{"formula": "WMgSrBaO₆", "sg": "F4̄3m", "xc": "PBE", "remark": "doubtful: the cell and its end members may not have kept one structure", "energy of mixing from Ba2MgWO6 and Sr2MgWO6 in the Fm-3m structure [meV/atom]": 6.698}